formula & symmetry & case & theory & remark & formation energy [eV] \\
\hline
PtNbB & Cmcm & neutral vacancy on the Nb sublattice, 30-atom simulation cell, with respect to the elemental phases & SevenNet-l3i5 (machine-learned potential) & - & 2.52 \\
Pt2Ru3La8 & P-1 & neutral antisite Pt on the La sublattice (site 2 of 4), 26-atom simulation cell, with respect to the elemental phases & r2SCAN meta-GGA & - & 0.48 \\
Pt4HfSe10 & P-3m1 & neutral antisite Hf on the Pt sublattice (site 1 of 2), 45-atom simulation cell, with respect to the elemental phases & HSE06+D3(BJ) & doubtful: it includes the strain energy of another functional's geometry & -2.59 \\
AgPdS4 & P2/c & neutral antisite S on the Pd sublattice, 24-atom simulation cell, with respect to the elemental phases & PET-OMAD-S (machine-learned potential) & doubtful: the cell's symmetry or starting geometry may have kept it from a lower structure & 1.47 \\
AgMg2Ca3 & P4/mmm & neutral vacancy on the Ca sublattice (13-fold site), 24-atom simulation cell, with respect to the elemental phases & DFT-LDA & doubtful: it includes the strain energy of another functional's geometry & 1.21 \\
ordered Cd0.25Zn0.75S0.75Se0.25 & P3m1 & neutral vacancy on the Cd sublattice, 32-atom simulation cell, with respect to the elemental phases & HSE06 hybrid DFT & doubtful: it includes the strain energy of another functional's geometry & 4.50 \\
PtTi10Sb5 & I422 & neutral antisite Ti on the Sb sublattice (next to 10 Ti), 32-atom simulation cell, with respect to the elemental phases & r2SCAN meta-GGA & - & 2.20 \\
Cr3GaHfSe8 & R3m & neutral H interstitial, 26-atom cell, from the pure elements & r2SCAN+rVV10 & doubtful: it includes the strain energy of another functional's geometry & 0.86 \\
NbNi14Zn & P4/mmm & neutral H interstitial, 32-atom cell, from the pure elements & r2SCAN meta-GGA & - & 0.01 \\
ScGaAlN3 & Cmc21 & neutral Ga-on-Sc antisite, 24-atom cell, from the pure elements & optB86b-vdW & doubtful: it includes the strain energy of another functional's geometry & 2.58 \\
ordered Zr0.75Ti0.25N & Cmmm & neutral vacancy on the N sublattice (next to 1 Ti and 5 Zr), 32-atom simulation cell, with respect to the elemental phases & DFT (PBEsol) & - & 3.31 \\
ordered Cd0.5Zn0.5Se0.75Te0.25 & Pm & neutral Li in an interstitial position, 32-atom simulation cell, with respect to the elemental phases & MACE-MPA-0 (machine-learned potential) & - & -0.68 \\